Computed values

Q: What does PBE0-D3(BJ) give for gaseous BiH2(NCO)?
A: The Bi-H distance (centre to ligand) is 1.788 Å, the Bi-N distance (centre to ligand) is 2.141 Å, the intrinsic atomic orbital charge on the central Bi is 0.69 e and the Bader charge on the central Bi is 1.18 e.

Task: estimate the PBE0-D3(BJ) result for gaseous BiH2(OMe).
Answer: Bi-H distance (centre to ligand) 1.802 Å, Bi-O distance (centre to ligand) 2.064 Å, intrinsic atomic orbital charge on the central Bi 0.73 e and Bader charge on the central Bi 1.20 e